| Crystal | Space group | Functional | Result | measured |
|---|---|---|---|---|
| Zr3NiO | Cmcm, No. 63 | r2SCAN | mass density 7.21 g cm⁻³; energy relative to competing phases -25 meV per atom; atomisation energy per atom 6.31 eV/atom; density of states at the Fermi level 0.63 per eV per atom | - |
| GdZr6NbO16 | P1, No. 1 | r2SCAN | mass density 6.03 g cm⁻³; energy relative to competing phases 38 meV per atom; atomisation energy per atom 7.37 eV/atom | - |
| KY2Th6Al14Te2 | R-3m | r2SCAN | mass density 5.91 g cm⁻³; energy relative to competing phases 45 meV per atom; density of states at the Fermi level 0.37 per eV per atom | - |
| ZrSnO3 | P21/c | r2SCAN | mass density 5.99 g cm⁻³; atomisation energy per atom 6.26 eV/atom | - |
| Cu16B15PS32 | P-4 | r2SCANh | mass density 4.03 g cm⁻³; energy relative to competing phases 50 meV per atom | - |
| Ir4Zn3Ga | Im-3m, No. 229 | r2SCAN | mass density 15.83 g cm⁻³; energy relative to competing phases 30 meV per atom; atomisation energy per atom 4.76 eV/atom; density of states at the Fermi level 0.35 per eV per atom | - |
| Zr2NS2 | P-3m1, No. 164 | r2SCAN | mass density 4.69 g cm⁻³; atomisation energy per atom 6.17 eV/atom; density of states at the Fermi level 0.236 per eV per atom | - |
| Ba3SrSn2RuO10 | Cmc2_1, No. 36 | r2SCAN | mass density 6.27 g cm⁻³; energy relative to competing phases 70 meV per atom; atomisation energy per atom 5.23 eV/atom | - |
| Li2CuAl4Si2 | I4/mmm, No. 139 | r2SCAN | mass density 2.63 g cm⁻³; atomisation energy per atom 3.61 eV/atom; density of states at the Fermi level 0.151 per eV per atom | - |
| WSi2P4 | R3m, No. 160 | r2SCAN | mass density 4.52 g cm⁻³; energy relative to competing phases -20 meV per atom; atomisation energy per atom 4.72 eV/atom | - |
| Mn4AuB4 | Immm | PBEsol | mass density 9.35 g cm⁻³; energy relative to competing phases 103 meV per atom; density of states at the Fermi level 0.51 per eV per atom | - |
| Sc4Zr9S24 | Cm, No. 8 | r2SCAN+rVV10 | mass density 3.55 g cm⁻³; energy relative to competing phases 10 meV per atom; atomisation energy per atom 5.80 eV/atom | - |
| RbNa2Th6Mg8P8N6H | I4/mmm, No. 139 | r2SCAN | mass density 5.34 g cm⁻³; energy relative to competing phases -8 meV per atom; atomisation energy per atom 4.72 eV/atom | - |
| Mg8Zn8Sn8Ge8AsN31 | P1, No. 1 | r2SCAN | mass density 5.56 g cm⁻³; energy relative to competing phases 47 meV per atom; atomisation energy per atom 4.03 eV/atom | - |
| Rb3Y18Sn4Se17 | Cm | r2SCAN | mass density 5.34 g cm⁻³; energy relative to competing phases 15 meV per atom; atomisation energy per atom 4.97 eV/atom; density of states at the Fermi level 0.26 per eV per atom | - |
| Mg3Ni4O8 | R-3m, No. 166 | r2SCAN+U | mass density 5.03 g cm⁻³; energy relative to competing phases 10 meV per atom | - |
| GeS2 | P4_2/nmc, No. 137 | r2SCAN+rVV10 | mass density 3.41 g cm⁻³; atomisation energy per atom 3.78 eV/atom | GeS2 (orthorhombic, Fdd2): density 2.94 g/cm³ (287 K); GeS2 (phase not stated): cohesive energy 3.63 eV per atom (heats of formation) |
| Sc2Zr3Pb2B8 | P-3m1, No. 164 | r2SCAN | mass density 7.14 g cm⁻³; energy relative to competing phases 68 meV per atom; atomisation energy per atom 6.18 eV/atom; density of states at the Fermi level 0.26 per eV per atom | - |
| SrAcMgO2(AsO4) | Pnma, No. 62 | r2SCAN | mass density 5.34 g cm⁻³; energy relative to competing phases 136 meV per atom; atomisation energy per atom 5.36 eV/atom | - |
| PbTcO3 | Cmc21 | r2SCAN | mass density 8.51 g cm⁻³; atomisation energy per atom 4.99 eV/atom | - |
| TiSi5N8 | P-6, No. 174 | r2SCAN | mass density 3.34 g cm⁻³; energy relative to competing phases 60 meV per atom; atomisation energy per atom 6.03 eV/atom | - |
| AgS2 | P-1, No. 2 | r2SCAN+rVV10 | mass density 4.62 g cm⁻³; atomisation energy per atom 3.07 eV/atom | - |
| BaAc9ON8H | P4/mmm, No. 123 | r2SCAN+rVV10 | mass density 9.21 g cm⁻³; energy relative to competing phases 49 meV per atom; atomisation energy per atom 5.42 eV/atom; density of states at the Fermi level 0.15 per eV per atom | - |
| Pd7SnSi2 | I4/mmm, No. 139 | r2SCAN | mass density 9.82 g cm⁻³; energy relative to competing phases 17 meV per atom; atomisation energy per atom 4.75 eV/atom; density of states at the Fermi level 0.30 per eV per atom | - |